Calculated properties

compound & case & functional & remark & core-level Zn 2p binding-energy shift (relative to its element's mean in the defect-free film) [eV] \\
\hline
amorphous InGaZnO4 of low density (5.53 g/cm³) & Zn atom (with a share of the trapped electrons; neighbours O at 2.00, 2.07 and 2.21 Å; nearest metal Zn at 2.49 Å; 4.1 Å from the defect) at interstitial H (charge -1; as a hydroxyl; nearest metals Ga at 2.4 Å, Zn at 2.5 Å, Zn at 2.5 Å, Zn at 2.9 Å and Ga at 3.1 Å) & r2SCAN ΔSCF & not checked against measurements; a learned potential made the glass; it may ionize in a larger cell; metals trap two of the electrons, and in HSE06 such forms are almost never as stable as charge +1; includes a lasting rearrangement of the glass; without the cell's charged background, about 0.2 eV higher per unit of positive charge & -0.05 \\